Computed values

crystal	symmetry	system	theory	remark	result
Hf substituting for one Co atom at a depth of 4.3 Å in Co/Si-terminated CoSi(100)	-	-	r²SCAN+rVV10 on rescaled rev-vdW-DF2 geometries	the same calculation in rev-vdW-DF2 missed its lab check on pure metals; the slab may have a lower magnetic state; the clean slab may be magnetic	reaction energy for substituting Hf for Co, consuming solid Hf and forming ferromagnetic solid Co 2.84 eV
cluster of 6 Cu atoms on a single layer of 1T-SnS2	-	unreacted adsorbed state	rev-vdW-DF2	the same calculation in r2SCAN+rVV10 missed its lab check; a larger cell may hold a lower, longer shape; rests on an intact structure that is metastable against reacting with the surface; the flat form isn't level	energy of the heaped or upright form less the flat-lying form -0.38 eV
B4 ZnO	-	Be in an interstitial position (Be_i), lowest-energy structure on the migration pathway	DFT (PBEsol)	not checked against measurements	V_rel (q = +2, E_F = VBM) 13.0 Å^3; relaxation volume (charge state +2, electron reservoir at the CBM) 16.2 Å^3
isolated neutral Rb–Mo atom pair	-	energies in the center-of-mass system, collision at zero impact parameter, lowest state found	scalar-relativistic CCSD(T)	not checked against measurements; less sure, as one determinant describes the pair poorly	distance of closest approach at 1 eV 2.369 Å; distance of closest approach at 3 eV 2.095 Å
beta-Si3N4	P63/m	Si on the N site next to H in an interstitial position (Si_N–H_i), charge 0, on the N site with 3 Si at 1.73 to 1.74 Å, atom: N with 3 Si at 1.76 Å, 4.7 Å from the defect	PBEsol ΔSCF on r²SCAN geometries	such values missed their lab check	ΔE_B(N 1s) relative to the same site in the perfect lattice 0.34 eV; N 1s binding energy minus its site-averaged value in the defect-free lattice 0.43 eV
an O vacancy in amorphous In-Ga-Zn oxide (In:Ga:Zn = 2:1:1)	-	mean over O sites bonded to 3 In + 1 Ga	DFT (r2SCAN)	a learned potential made the glass; not checked against measurements	ΔE_site relative to the average oxygen site (charge +2) -0.08 eV
the reaction ring-C6* → chain-C6* on Rh(211)	-	chain-C6: a chain of bare carbon atoms, ring-C6: a ring of bare carbon atoms	rev-vdW-DF2	-	d_TS(C–C) of the breaking bond 2.14 Å; magnitude of the imaginary frequency at the transition state in the rigid-slab approximation 446 cm-1; q_ads(TS), net Bader charge -1.18 e; ZPVE correction to the forward barrier height -0.06 eV
aqueous cleavage of the Si-O bond of SiF3-OSi(CH3)3 (a cluster model of a silylated oxide or low-k film) by F⁻	-	3 extra explicit H2O, [etchant] = 1 M, associative pathway	ωB97M-V/SMD//B3LYP-D4	this method missed its lab check	ΔG of the product complex vs. separated reactants (25 °C) -8.3 kJ mol⁻¹
an adlayer of atomic Ti on Si-terminated TiSi(210) (axes b < c < a)	-	0.97 nm² cell	r²SCAN+rVV10//rev-vdW-DF2	not checked against measurements; may include the slab's own magnetism	average formation energy per adsorbate at a coverage of 16.4 nm⁻², relative to bulk Ti 0.27 eV
a free-standing (001) film of 10 cation layers cut from brookite (Pbca) TiO2	-	indexed on a 9.2 × 5.4 × 5.1 Å cell, bare	r²SCAN+rVV10	not checked against measurements	mean Bader charge of the cations in cation layer 1, counted inward from the surface and averaged over the two faces 2.24 e; mean Bader charge of the cations in cation layer 2, counted inward from the surface and averaged over the two faces 2.34 e; mean Bader charge of the cations in cation layer 3, counted inward from the surface and averaged over the two faces 2.35 e; mean Bader charge of the cations in cation layer 4, counted inward from the surface and averaged over the two faces 2.35 e; mean Bader charge of the cations in cation layer 5, counted inward from the surface and averaged over the two faces 2.35 e
Al2Pd2La	P4/nmm	relaxed using the r2SCAN functional	LAK + Boltzmann transport with a constant relaxation time	the same calculation in r2SCAN missed its lab check on Hall coefficients for a constant mean free path; the mean Hall coefficient's sign depends on the scattering that is assumed; so anisotropic that a polycrystal's value can lie far from the mean	normal Hall coefficient at 295 K (low field along a, negative for n-type conduction) 0.573 ×10⁻¹⁰ m³/C; 295 K low-field ordinary Hall coefficient (B along c, electrons negative, holes positive) 1.69 ×10⁻¹⁰ m³/C; directional mean of the ordinary Hall coefficient for ω_cτ ≪ 1 at 295 K (R_H < 0 for electrons) 0.945 ×10⁻¹⁰ m³/C
Ga-O bond breaking by H2O2(aq), without O-O scission, in Ga2O3 modeled as a Ga(OH)2(H2O)-OGa(OH)2(H2O) cluster	-	explicit solvation by 3 further H2O, 1 mol dm⁻³ etchant, mechanism in which the metal first coordinates the new ligand	ωB97M-V/SMD//B3LYP-D4	this method missed its lab check; includes the metal's uptake of water; the metal may hold too few waters; forms with a further bridge, which can be much lower, were left out	G(reactant complex) − G(separated reactants) at 25 °C -0.2 kJ mol⁻¹; Gibbs free energy at 25 °C of intermediate Int1 (after the metal binds a new ligand other than water, before bond cleavage) referenced to the infinitely separated reactants 18.8 kJ mol⁻¹; ΔG of the second intermediate vs. separated reactants (bond intact, new ligand other than H2O on the metal, 25 °C) 0.6 kJ mol⁻¹; TS3 free energy vs. free reactants (Ga-O bond rupture, 25 °C) 34.2 kJ mol⁻¹; ΔG of the product complex vs. separated reactants (25 °C) 19.0 kJ mol⁻¹
otherwise H-terminated Si(110)	-	reaction GeCl4(g) → GeCl3* + Cl* (dissociative adsorption) at two top atoms that surface each other across a trough (bare Si and bare Si), periodic surface cell, 1.25 nm²	HSE06-D3(BJ)//r²SCAN+rVV10	r2SCAN+rVV10 missed its lab check on barriers	activation barrier from the adsorbed state 0.09 eV; relative energy of the transition state (zero = separated reactants) -0.43 eV; reverse reaction barrier 2.74 eV; overall energy barrier (largest rise from any state to a later one) 0.09 eV
InGaZnO4 (amorphous)	-	Zn atom (neighbours O at 1.97, 2.06, 2.07, 2.15 and 2.30 Å; H at 2.00 Å; nearest metal Zn at 2.73 Å; 2.0 Å from the defect) at interstitial H (charge 0; as H on metal; nearest metals Zn at 1.7 Å, Zn at 2.0 Å, Ga at 2.7 Å, Zn at 2.9 Å and In at 3.2 Å)	DFT (r2SCAN)	a learned potential made the glass; the isotropic part lacks core polarization; this form is never the stable one in HSE06	contact hyperfine coupling to the Zn-67 nucleus -19.7 MHz; principal ⁶⁷Zn hyperfine coupling constant of smallest magnitude -12.2 MHz; principal ⁶⁷Zn hyperfine coupling constant of intermediate magnitude -23.2 MHz; largest-magnitude principal value of the ⁶⁷Zn hyperfine tensor -23.8 MHz
GaN	P63mc	ordered alloy with Si on 1 of 8 N sites, wurtzite phase, neutral Ga8N7Si cell with P3m1 symmetry	DFT (r2SCAN)	-	average lattice parameter a referred to the host unit cell 3.271 Å; average lattice parameter c referred to the host unit cell 5.414 Å; solute-induced change in volume ΔV per atom of silicon, referenced to the pure matrix 17.9 Å^3
the reaction Ta(CH3O)5(g) + 2 SiHCl3(g) → TaSi2(s) + 5 CO(g) + 11/2 H2(g) + 6 HCl(g)	-	-	ωB97M-V with measured sublimation enthalpies and rev-vdW-DF2's formation energy of the solid	this method missed its lab check	ΔH_rxn(298 K) 11.92 eV
a-SiO2 with a surface OH coverage of 4.1 per nm²	-	reaction WCl5 → WCl4* + Cl*, 1.45 nm² periodic slab, gas held at 10 Pa	transition-state theory on HSE06-D3(BJ)//r²SCAN+rVV10	r2SCAN+rVV10 missed its lab check on sticking probabilities; one patch of a glass that a learned potential made; the slab has a lower form; with estimated vibrations	log10 of the net turnover frequency in s⁻¹ at 150 °C, neglecting competing reactions -22.9; log10 of the net turnover frequency in s⁻¹ at 250 °C, neglecting competing reactions -18.6; log10 of the net turnover frequency in s⁻¹ at 350 °C, neglecting competing reactions -15.6; log10 of the net turnover frequency in s⁻¹ at 450 °C, neglecting competing reactions -13.5
bare Ru(0001)	-	C atom (in C5O5W; bonded to O and W, and to Ru of the surface) of reacted W(CO)6 (split into C5O5W (on Ru) and CO (on Ru)), coverage 0.99 per nm²	r²SCAN+rVV10	other products may be lower	d_C-O 1.21 Å; d_C-W 2.09 Å; bond length between adsorbate C and surface Ru 2.06 Å; height relative to the topmost heavy atom of the surface before adsorption 1.9 Å
Mg2BaLi2Ge2	R-3m	relaxed using the r2SCAN functional	LAK	its Fermi surface is small, so slight doping could change this greatly	ρ₀λ product along a (constant mean free path approximation) 545 ×10⁻¹⁶ Ω m²; c-axis ρ₀λ figure of merit in the constant-mean-free-path approximation 622 ×10⁻¹⁶ Ω m²; ρ×λ figure of merit (constant mean free path, from the isotropic average of the conductivity tensor) 568 ×10⁻¹⁶ Ω m²
Si(001)-(2×1):Cl	-	reaction H2(g) + Cl* → H* + HCl(g) (exchange with a surface group; the two bonds swap partners) at a surface Ge atom next to Si, periodic surface cell, 2.36 nm²	HSE06-D3(BJ)//r²SCAN+rVV10	not checked against measurements	adsorption energy before reaction (negative if bound) -0.05 eV
O interstitial in 5:1:6 (In:Ga:Zn) amorphous In-Ga-Zn oxide	-	peroxide dumbbell when relaxed at charge 0, O–Zn 2.04 Å and O–In 2.22 Å at one end, O–In 2.36/2.44/2.47 Å at the other, ε_F at CBM, vs. ½O2	HISS	a learned potential made the glass; not checked against measurements, and a related check on crystals missed; one site in one model; includes a lasting rearrangement of the glass	E^f (q = -2) -1.58 eV
gas-phase dissociative electron attachment e⁻ + Li(Me-amd) → Li⁻ + Me-amd	-	Me-amd: N,N'-dimethylacetamidinato	ωB97M-V//ωB97X-D3(BJ)	not checked against measurements	thermochemical threshold at 0 K 3.33 eV
amorphous phase of In-Ga-Zn-O with 3:2:1 cation stoichiometry	-	O atom (bonded to 2 In, 1 Ga and 1 Zn; 3.71 Å from the defect) at an O vacancy (charge 0; the missing O was bonded to 3 In and 1 Ga; nearest metals Ga at 1.4 Å, In at 1.8 Å, In at 2.3 Å, In at 2.9 Å and Ga at 3.7 Å)	LAK on r²SCAN geometries	such values missed their lab check; a learned potential made the glass; the structure isn't a minimum in HSE06	electric quadrupole coupling constant C_Q of the O-17 nucleus -2.45 MHz
reaction in which gaseous TaF5 and Al(N(CH3)2)3 swap ligands to produce gaseous Ta(N(CH3)2)F4 and Al(N(CH3)2)2F	-	-	ωB97X-D3(BJ)	-	length of the newly formed Ta–N bond in the first product 1.93 Å; Ta-N Mayer BO (bond formed, product 1) 1.24; charge on Ta in the first product from Hirshfeld population analysis 0.91 e; length of the newly formed Al–F bond in the second product 1.66 Å; Al-F Mayer BO (bond formed, product 2) 1.05; q_Hirshfeld(Al) in product 2 0.64 e
vacant O site near the boundary between non-crystalline HfO2 and non-crystalline InGaZn4O7	-	a-InGaZn4O7 side, 0.9 Å from interface 2, local coordination 1 Hf + 1 In + 2 Zn	hybrid DFT (HSE06)	one site in one model; the glass itself may hold the carrier; this method missed its lab check; includes rebonding	vertical transition level relative to the a-InGaZn4O7 valence band maximum, q = +1 → 0 2.73 eV; relaxation energy after the vertical transition from charge +1 to 0 1.02 eV; vertical transition level relative to the a-InGaZn4O7 valence band maximum, q = 0 → +1 0.69 eV; relaxation energy after the vertical transition from charge 0 to +1 1.02 eV; mass-weighted displacement ΔQ between charge states +1 and 0 4.9 amu^½ Å
gaseous Ga(acac)	-	name: (acetylacetonato)gallium	binary-encounter-Bethe (BEB) theory on Hartree-Fock orbitals with an ωB97M-V threshold	not checked against measurements	electron collisional ionisation rate coefficient in a Maxwellian plasma with kT_e = 2 eV 5.4e-16 m³/s; electron collisional ionisation rate coefficient in a Maxwellian plasma with kT_e = 3 eV 3.6e-15 m³/s; electron collisional ionisation rate coefficient in a Maxwellian plasma with kT_e = 5 eV 2.1e-14 m³/s; electron collisional ionisation rate coefficient in a Maxwellian plasma with kT_e = 10 eV 1.1e-13 m³/s
AlNi	Pm-3m	randomly placed Al atoms on Ni sites, defect-to-lattice-site ratio 6.1:100, corresponding to 12% of the nickel positions	DFT (PBEsol)	-	RMS atomic displacement from lattice sites 0.13 Å; largest principal strain against the perfect crystal at equal volume (in any cell, uncertain by up to 2 points) 1.0 %
gas-phase ion-pair dissociation e⁻ + PH2F → PH2⁺ + F⁻ + e⁻	-	-	B2GP-PLYP-D3(BJ)//ωB97X-D3(BJ)	not checked against measurements	thermochemical threshold at 0 K 11.10 eV
single Sn impurity atom in glassy SiOₓ with x = 1.5	-	charge state 0, averaged over cells	PBEsol on r²SCAN geometries	not checked against measurements; the glass is a bond-switching model; charge or spin leaves the guest in some cells; an electronic state is unsure	activation barrier for moving 10 Å from the ground-state site 1.09 eV
the reaction COOH* → CO2* + H* on Co/Si-terminated CoSi2(110)	-	-	rev-vdW-DF2	this method missed its lab check	energy barrier for the surface reaction from the adsorbed initial state 0.91 eV
amorphous Ga-Zn oxide (Ga:Zn = 2:1)	-	O atom (bonded to 3 Ga at 1.84 to 1.92 Å), defect-free, quenched sample 1	HSE06 on r²SCAN geometries	such values missed their lab check; a learned potential made the glass	electric quadrupole coupling constant C_Q of the O-17 nucleus 6.20 MHz
COOH* fragmentation step giving CO* + OH* on a RhAl(110) slab with an Al/Rh mixed termination	-	-	rev-vdW-DF2	not checked against measurements	energy of reaction with all species adsorbed separately -0.88 eV